{"formula": "the Σ17 (410)[001] symmetric tilt grain boundary in rock-salt HfN", "xc": "PBEsol with spin–orbit coupling + Landauer transport", "remark": "the same calculation in r2SCAN missed its lab check on pure metals' clean boundaries", "resistance-area product [fΩ m²]": 1.52, "mean probability of electron backscattering at the interface [%]": 61.7, "areal Landauer conductance [×10¹⁵ S/m²]": 0.4052}
{"formula": "Σ19 (532)[-111] symmetric tilt grain boundary in fcc Cu", "xc": "PBEsol + Landauer transport", "remark": "the same calculation in r2SCAN missed its lab check", "resistance-area product [fΩ m²]": 0.161, "mean probability of electron backscattering at the interface [%]": 15.5, "areal Landauer conductance [×10¹⁵ S/m²]": 0.9602}
{"formula": "fcc Cu(111) / Zr-terminated CrB-type ZrSi(010) junction", "case": "listed from the bottom up, matched at 15:6 surface cells, strained by up to 1.5%, close-packed rows parallel", "xc": "r²SCAN + Landauer transport", "remark": "this method missed its lab check on sharp joins of pure metals; an idealized interface", "resistance-area product [fΩ m²]": 3.98, "mean electron reflectivity seen from the lower Cu [%]": 85.2, "⟨R⟩ from the top ZrSi side [%]": 46.2, "areal Landauer conductance [×10¹⁵ S/m²]": 0.1649}
{"formula": "the fcc Cu(111) / 4 atomic planes of CsCl-type RuAl(110) / fcc Cu(111) junction", "case": "listed from the bottom up, matched at 18:8:18 surface cells, strained by up to 1.6%, close-packed rows parallel, the two leads aligned", "xc": "PBEsol + Landauer transport", "remark": "the same calculation in r2SCAN missed its lab check on sharp joins of pure metals; an idealized interface; its magnetic state is unsure", "resistance-area product [fΩ m²]": 1.72, "mean probability of electron backscattering at the interface [%]": 65.8, "areal Landauer conductance [×10¹⁵ S/m²]": 0.3813}
{"formula": "the asymmetric 40.5° grain boundary (5 -14 3)/(-5 -13 6) (Σ23) in L12 Al3Sc", "xc": "LAK + Landauer transport", "remark": "the same calculation in r2SCAN missed its lab check on pure metals' clean boundaries", "resistance-area product [fΩ m²]": 1.73, "electron reflection coefficient R (mean), (5 -14 3) side incidence [%]": 49.9, "electron reflection coefficient R (mean), (-5 -13 6) side incidence [%]": 49.5, "areal Landauer conductance [×10¹⁵ S/m²]": 0.2880}
{"formula": "the asymmetric 53° grain boundary (12 -10 -2 3)/(-4 -6 10 13) in hcp Ru", "xc": "r²SCAN + Landauer transport", "remark": "this method missed its lab check", "resistance-area product [fΩ m²]": 0.787, "⟨R⟩ from the (12 -10 -2 3) grain side [%]": 51.9, "⟨R⟩ from the (-4 -6 10 13) grain side [%]": 59.1, "areal Landauer conductance [×10¹⁵ S/m²]": 0.7053}
{"formula": "Σ3 asymmetric tilt grain boundary in face-centred cubic rhodium that joins an (331) plane to an (5 5 11) plane about the [1-10] tilt axis", "xc": "LAK + Landauer transport", "remark": "the same calculation in r2SCAN missed its lab check", "resistance-area product [fΩ m²]": 0.184, "electron reflection coefficient R (mean), (331) side incidence [%]": 29.4, "electron reflection coefficient R (mean), (5 5 11) side incidence [%]": 30.5, "areal Landauer conductance [×10¹⁵ S/m²]": 1.632}
{"formula": "asymmetric 48.9° grain boundary (1 -4 0)/(-10 -2 7) (Σ51) in bcc W", "xc": "LAK + Landauer transport", "remark": "the same calculation in r2SCAN missed its lab check", "resistance-area product [fΩ m²]": 2.00, "electron reflection coefficient R (mean), (1 -4 0) side incidence [%]": 61.3, "electron reflection coefficient R (mean), (-10 -2 7) side incidence [%]": 58.1, "areal Landauer conductance [×10¹⁵ S/m²]": 0.2989}